Calculated properties

monoclinic Cr5Te6Se2 (C2/m, No. 12); r²SCAN; cell parameter a: 12.38 Å; unit-cell parameter b: 7.804 Å; cell parameter along the c axis: 8.993 Å
orthorhombic ordered PbS0.25Se0.75 (Pmm2, No. 25); r2SCAN+rVV10; cell parameter a: 4.303 Å; unit-cell parameter b: 8.608 Å; cell parameter along the c axis: 6.118 Å
tetragonal PbTe2 (I4/mcm, No. 140), P incorporated on the Te sublattice, 1 of 16 replaced; r²SCAN; cell parameter a: 6.964 Å; cell parameter along the c axis: 8.257 Å; avg. dopant–NN distance: 2.515 Å; ΔV_atom/V_atom: -1.304 %
monoclinic V2IrTe6 (C2/m, No. 12); GGA-PBEsol; cell parameter a: 19.11 Å; unit-cell parameter b: 3.953 Å; cell parameter along the c axis: 5.605 Å; density: 8.314 g cm⁻³; average nearest-neighbour interatomic distance: 2.651 Å; angle between the a and c axes of the conventional cell: 90.22 degrees
hexagonal NbRu3 (P63/mmc, No. 194); r²SCAN; cell parameter a: 5.548 Å; cell parameter along the c axis: 4.358 Å; density: 11.32 g cm⁻³; average nearest-neighbour interatomic distance: 2.702 Å; min. internuclear distance: 2.699 Å
AlB2-type ScB2 (P6/mmm), Ga substituting for B, 1 in 16; r²SCAN; cell parameter a: 3.201 Å; cell parameter along the c axis: 3.564 Å; average bond length at the dopant site (3 nearest neighbors): 2.008 Å; ΔV_atom/V_atom: 4.899 %
lithium niobate-type zinc metagermanate, Mn incorporated on the Zn sublattice, 1 of 8 replaced; HSE; cell parameter a: 5.026 Å; cell parameter along the c axis: 13.05 Å; average bond length at the dopant site (3 nearest neighbors): 2.039 Å; ΔV_atom/V_atom: 0.517 %
Ta2W3C5 (Amm2); r²SCAN; cell parameter a: 2.847 Å; unit-cell parameter b: 14.81 Å; cell parameter along the c axis: 5.131 Å